monoclinic ordered Ga0.5Al0.5As0.5P0.25Sb0.25 (P2, monoclinic); r2SCAN (remark: without LO-TO splitting); highest optical phonon frequency at Γ: 392 cm⁻¹
triclinic ordered BeBr1.5I0.5 (P1, triclinic); HSE06+D3; lattice parameter a: 5.647 Å; b-axis lattice constant: 5.904 Å; c-axis length: 6.863 Å; mass density: 3.428 g/cc; average nearest-neighbor distance ⟨d_NN⟩: 2.220 Å; average distance between I and its 2 nearest neighbours: 2.408 Å
triclinic ordered ZnSn0.75Ge0.25N2 (P1, triclinic), at 10 GPa; r2SCAN; V/N: 12.2 Å3/atom
rhombohedral ordered Al1.5In0.5S3 (R3, rhombohedral); PBEsol (remark: without LO-TO splitting); highest optical phonon frequency at Γ: 389 cm⁻¹
cubic SrPdF6 (Fm-3m, cubic); r2SCAN+D3(BJ) (remark: doubtful); hole eff. mass (directional harmonic avg.): 5.789 mₑ
monoclinic KAsF4 (C2, monoclinic), +1.5% biaxial strain in the (001) plane; r2SCAN+D3(BJ)-ATM; lowest q = 0 optical phonon frequency ν_opt (minus sign if imaginary): 96.90 cm⁻¹; one-third of the trace of the high-frequency dielectric tensor: 2.151; mean long-wavelength refractive index: 1.466
rhombohedral ordered Rb0.5K0.5Br (R-3m, rhombohedral); PET-OMat-S (machine-learned potential); formation energy per atom: -1.87 eV/atom
monoclinic Ba3Pd3Zn3AlSi2 (Cm, monoclinic); HSE06; V/N: 24.3 Å3/atom